Computed values

With r2SCAN, we obtain for Cu4Ni2SiGeO10 (space group Cm) (remark: doubtful) a calculated energy gap of 0.49 eV.
Calculations on tetragonal ordered In0.6Al0.4Sb (100) (space group No. 119) (thickness t = 4.5 Å) with HSE06 yield a calculated minimum direct energy gap of 1.574 eV.
With r²SCAN+D4, we obtain for a Zn_Cd^0 center (next to 1 S and 3 Se) in trigonal ordered Cd0.25Zn0.75S0.75Se0.25 (space group No. 156) (48-atom supercell, elemental reference states) an E_form of -0.52 eV.
Calculations on W substituting for Ti (5-fold site) in Ti4N3 (space group Cmmm) (1 in 16) with BEEF-vdW yield an electronic DOS in a window of about ±0.4 eV centered on the Fermi energy of 0.515 states/eV per atom.
With r²SCAN+rVV10, we obtain for hexagonal CaNiSi2 (space group No. 194) an electronic DOS in a window of about ±0.2 eV centered on the Fermi energy of 0.295 states/eV per atom.
Calculations on a Pb_Zr center (site 1 of 4) in trigonal HfZr4MoN6 (space group No. 156) (1 in every 16 substituted) with MS-PBEl (remark: doubtful: it includes the strain energy of another functional's geometry) yield a substitution energy of 5.82 eV.
Calculations on a H_i^0 center in trigonal Pd2P (space group No. 157) (supercell of 27 atoms, under phosphorus-rich conditions) with PBEsol yield an E_form of 0.70 eV.
Calculations on a Li_Sn center in tetragonal Pb3SnSe2Te2 (space group No. 99) (1 in every 4 substituted) with HSE06 yield a calculated occupied-unoccupied gap of 0.000 eV.
With PBEsol, we obtain for orthorhombic Lu2ZrTiO7 (space group No. 74) a conduction-band effective mass of 0.71 m₀.
Calculations on tetragonal SnTe3 (110) (space group No. 123) (thickness t = 9.4 Å) with PBEsol yield a surface energy per unit area of 0.22 J/m^2.
Calculations on a v_As^0 center in monoclinic La4GeAsS2 (space group No. 10) (32-atom supercell) with PBEsol yield an electronic DOS in a window of about ±0.4 eV centered on the Fermi energy of 0.455 states/eV per atom.
With HSE06, we obtain for monoclinic ordered In0.125Ga0.875P0.625As0.375 (space group No. 6) a calculated largest eigenvalue gap in the neighborhood of the Fermi level of 1.752 eV and a calculated occupied-unoccupied gap of 1.752 eV.
Calculations on a v_Si^0 center (next to 2 Ge and 2 Si) in tetragonal SnGeSi4 (space group No. 119) (30-atom supercell) with HSE06 yield a calculated occupied-unoccupied gap of 0.000 eV.
With r2SCAN, we obtain for a Ni_Ta^0 center in tetragonal Ta2Pd9Ni (space group No. 123) (48-atom supercell) (remark: doubtful) an electronic DOS in a window of about ±0.4 eV centered on the Fermi energy of 0.485 states/eV per atom and a net spin magnetisation per cell of 8.259 μB.
Calculations on a slab model of the (001) surface of Zn3In (ca. 8 Å thick) with HSE12s yield an electronic DOS in a window of about ±0.2 eV centered on the Fermi energy of 0.269 states/eV per atom.
With B1WC, we obtain for a v_Se^0 center (site 6 of 7) in rhombohedral MgZn6Se7 (space group No. 160) (42-atom supercell) a calculated largest eigenvalue gap in the neighborhood of the Fermi level of 2.256 eV and a calculated occupied-unoccupied gap of 2.256 eV.